Calculated properties

The Ag$_{\mathrm{Al}}$ defect in Ru$_2$Al$_3$ [I4/mmm] (the lowest of the inequivalent sites, rich limits set by the pure elements or spontaneous vacancies, ignoring other compounds) was studied in optB86b-vdW on r2SCAN geometries (remark: not checked against measurements), where its solution energy of Ag under Ru-rich conditions, relative to bulk Ag equals 1.36 eV and its solution energy of Ag under Al-rich conditions, relative to bulk Ag equals 2.48 eV. Within PBEsol on rescaled r2SCAN geometries, F trapped at a vacancy of O in RuO2 [P42/mnm] (F next to 3 Ru and 1 O, including the vacancy's formation, F taken from F2 gas, removed O referred to the pure element) (remark: not checked against measurements; run without spin, though r2SCAN would give the crystal moments) is found to have a heat of solution without zero-point correction of -0.28 eV and a ZPE-corrected solution energy (ZPE from r2SCAN) of -0.24 eV. Within DFT-r2SCAN, the Sn$_{\mathrm{C}}$ defect in tantalum hemicarbide (Ta$_2$C) [P$\bar{3}$m1] (remark: not checked against measurements) is found to have a dissolution energy of Sn with bulk Sn and diamond as reference states of 9.60 eV. Cr dissolved interstitially in a-SiCN:H with 39% H (charge 0, mean over cells' lowest sites) was studied in DFT-r2SCAN (remark: not checked against measurements; the glass is a bond-switching model), where its incorporation energy with respect to bulk Cr equals 1.64 eV and its dissolution energy with respect to a free Cr atom equals -1.85 eV. One N2 molecule in amorphous SnO2 (at one cell's lowest site, centred 1.36 Å from the nearest atom of the undisturbed glass, closest contact N to O 2.38 Å) was studied in PBE0-D3(BJ) on r2SCAN+rVV10 geometries (remark: not checked against measurements; a learned potential made the glass; bonds of the glass change; for the intact gas, which may also react with the glass), where its incorporation energy E$_{inc}$ (free-gas reference, negative means bound) equals 1.42 eV. The Ir$_{\mathrm{Al}}$ defect in vanadium aluminum carbide (V$_2$AlC) [P6$_3$/mmc] was studied in DFT-r2SCAN (remark: not checked against measurements), where its defect formation energy of dissolved Ir, chemical potentials fixed by bulk Ir and bulk Al equals 0.03 eV. Within DFT-r2SCAN, interstitial Nb in TiSi2 [Cmcm] (remark: not checked against measurements; it pushes an atom of Ti off its site) is found to have a heat of solution of Nb from bulk niobium of 4.39 eV. Within DFT-r2SCAN, F bound to the Zr vacancy in zirconium carbide (ZrC) [Fm$\bar{3}$m] (F next to 5 Zr and 2 C, host C displaced off the lattice sites, including the vacancy's formation, F taken from HF with release of H2, removed Zr referred to the pure element) (remark: not checked against measurements) is found to have a heat of solution without zero-point correction of 5.42 eV and a solution energy E$_{sol}$ including zero-point energy of 5.35 eV. Li on Ti's site in TiC [Fm-3m] was studied in PBEsol on r2SCAN geometries (remark: not checked against measurements), where its defect formation energy of dissolved Li, chemical potentials fixed by bulk Li and bulk Ti equals 5.89 eV. Within HSE06 on r2SCAN geometries, an interstitial Ir atom in phosphosilicate glass with P/Si ratio 1/8 (charge -1, Fermi level at mid-gap, mean over cells' lowest sites) (remark: not checked against measurements; the glass is a bond-switching model) is found to have a dissolution energy with respect to a free Ir atom of -0.95 eV. Within PBEsol on r2SCAN geometries, amorphous Mo$_2$C with one added B atom (relaxed from the largest voids, mean over sites) (remark: not checked against measurements; a learned potential made the glass) is found to have an incorporation energy with respect to bulk B of -0.24 eV. Within RPBE on rescaled r2SCAN geometries, F trapped at a vacancy of Si in ZrSi2 [Cmcm] (the lowest of the inequivalent Si sites, F next to 2 Zr and 3 Si, including the vacancy's formation, F taken from F2 gas, removed Si referred to the pure element) (remark: not checked against measurements) is found to have a heat of solution without zero-point correction of -1.33 eV and a ZPE-corrected solution energy (ZPE from r2SCAN) of -1.32 eV. Nb on Si's site in WSi2 [I4/mmm] (rich limits set by the pure elements or spontaneous vacancies, ignoring other compounds) was studied in DFT-r2SCAN (remark: not checked against measurements; may not be converged with the cell's size), where its solution energy of Nb under W-rich conditions, relative to bulk Nb equals 2.28 eV and its solution energy of Nb under Si-rich conditions, relative to bulk Nb equals 2.75 eV. The Ta$_{\mathrm{Al}}$ defect in niobium trialuminide (NbAl$_3$) [I4/mmm] (the lowest of the inequivalent sites) was studied in RPBE on r2SCAN geometries (remark: not checked against measurements), where its defect formation energy of dissolved Ta, chemical potentials fixed by bulk Ta and bulk Al equals 1.30 eV. Within PBEsol on r2SCAN geometries, Hf on Ni's site in Ni2Si [Pnma] (the lowest of the inequivalent sites, rich limits set by the pure elements or spontaneous vacancies, ignoring other compounds) (remark: not checked against measurements) is found to have a solution energy of Hf under Ni-rich conditions, relative to bulk Hf of 1.02 eV and a solution energy of Hf under Si-rich conditions, relative to bulk Hf of 0.08 eV. The Sn$_{\mathrm{Sc}}$ defect in ScAl [Pm$\bar{3}$m] (rich limits set by the pure elements or spontaneous vacancies, ignoring other compounds) was studied in PBEsol on r2SCAN geometries (remark: not checked against measurements; may not be converged with the cell's size), where its solution energy of Sn under Sc-rich conditions, relative to bulk Sn equals 1.40 eV and its solution energy of Sn under Al-rich conditions, relative to bulk Sn equals 0.47 eV. amorphous MgSiO$_3$ with one added Co atom (charge +3, Fermi level at mid-gap, mean over cells' lowest sites) was studied in PBEsol on r2SCAN geometries (remark: not checked against measurements; a learned potential made the glass), where its incorporation energy with respect to bulk Co equals 4.41 eV and its dissolution energy with respect to a free Co atom equals -1.41 eV. The Cr$_{\mathrm{Ta}}$ defect in tantalum disilicide (TaSi$_2$) [P6$_2$22] (rich limits set by the pure elements or spontaneous vacancies, ignoring other compounds) was studied in PBEsol on r2SCAN geometries (remark: not checked against measurements), where its solution energy of Cr under Ta-rich conditions, relative to bulk Cr equals 1.05 eV and its solution energy of Cr under Si-rich conditions, relative to bulk Cr equals -0.70 eV. an extra Rh atom in amorphous Al3O3N (charge 0, mean over cells' lowest sites) was studied in DFT-r2SCAN (remark: not checked against measurements; a learned potential made the glass), where its incorporation energy with respect to bulk Rh equals 3.02 eV and its dissolution energy with respect to a free Rh atom equals -2.39 eV. The Ge$_{\mathrm{N}}$ defect in vanadium nitride (VN) [P$\bar{6}$m2] (rich limits set by the pure elements or spontaneous vacancies, ignoring other compounds) was studied in DFT-r2SCAN (remark: not checked against measurements), where its solution energy of Ge under V-rich conditions, relative to bulk Ge equals 5.23 eV and its solution energy of Ge under N-rich conditions, relative to bulk Ge equals 7.94 eV. Within PBEsol on r2SCAN geometries, an extra Sn atom in amorphous La2O3 (charge +2, Fermi level at mid-gap, mean over cells' lowest sites) (remark: not checked against measurements; a learned potential made the glass; the glass settled further in some cells; this method may prefer other sites) is found to have an incorporation energy with respect to bulk Sn of -0.56 eV and a dissolution energy with respect to a free Sn atom of -4.13 eV. an extra Ru atom in amorphous MgAl2O4 (charge +2, Fermi level at mid-gap, mean over cells' lowest sites) was studied in r2SCAN+rVV10 on r2SCAN geometries (remark: not checked against measurements; a learned potential made the glass), where its incorporation energy with respect to bulk Ru equals 4.04 eV and its dissolution energy with respect to a free Ru atom equals -2.63 eV. The Zr$_{\mathrm{Al}}$ defect in Ti$_2$AlC [P6$_3$/mmc] was studied in optB86b-vdW on r2SCAN geometries (remark: not checked against measurements), where its defect formation energy of dissolved Zr, chemical potentials fixed by bulk Zr and bulk Al equals 1.25 eV. Within PBEsol on r2SCAN geometries, the Pd$_{\mathrm{i}}$ defect in Ti$_2$AlN [P6$_3$/mmc] (remark: not checked against measurements) is found to have a heat of solution of Pd from bulk palladium of 0.77 eV. Ir on Os's site in OsAl [Pm-3m] (rich limits set by the pure elements or spontaneous vacancies, ignoring other compounds) was studied in PBEsol on r2SCAN geometries (remark: not checked against measurements), where its solution energy of Ir under Os-rich conditions, relative to bulk Ir equals -1.26 eV and its solution energy of Ir under Al-rich conditions, relative to bulk Ir equals -1.97 eV. Interstitial vanadium in Ti$_2$CN [I4$_1$/amd] (an ordered alloy) was studied in RPBE on r2SCAN geometries (remark: not checked against measurements), where its heat of solution of V from bulk vanadium equals 6.99 eV. Within RPBE, Br trapped at a vacancy in Co [Fm-3m] (ferromagnetic, Br next to 12 Co, including the vacancy's formation, Br taken from HBr with release of H2) (remark: not checked against measurements) is found to have a heat of solution without zero-point correction of 3.60 eV and a solution energy E$_{sol}$ including zero-point energy of 3.59 eV. an interstitial La atom in a-SiOₓ (x = 1.75) (charge +1, Fermi level at mid-gap, mean over cells' lowest sites) was studied in DD-PBE0 on r2SCAN geometries (remark: not checked against measurements; the glass is a bond-switching model), where its dissolution energy with respect to a free La atom equals -4.60 eV. Within PBEsol on r2SCAN geometries, the Os$_{\mathrm{i}}$ defect in tantalum nitride (TaN) [P$\bar{6}$m2] (remark: not checked against measurements) is found to have a heat of solution of Os from bulk osmium of 13.02 eV. Within optB86b-vdW on r2SCAN geometries, the Sb$_{\mathrm{i}}$ defect in tantalum diboride (TaB$_2$) [P6/mmm] (remark: not checked against measurements) is found to have a heat of solution of Sb from bulk antimony of 13.94 eV. The Nb$_{\mathrm{i}}$ defect in nickel monosilicide (NiSi) [Pnma] was studied in optB86b-vdW on r2SCAN geometries (remark: not checked against measurements; it pushes an atom of Ni off its site), where its heat of solution of Nb from bulk niobium equals 2.34 eV. The In$_{\mathrm{Ti}}$ defect in titanium nitride (TiN) [Fm$\bar{3}$m] was studied in RPBE on r2SCAN geometries (remark: not checked against measurements), where its defect formation energy of dissolved In, chemical potentials fixed by bulk In and bulk Ti equals 5.97 eV.